YbMg2SbBi [P3m1], -0.75% uniaxial strain along [0001] by DFT (PBE) -> mean electron mass 0.25 electron masses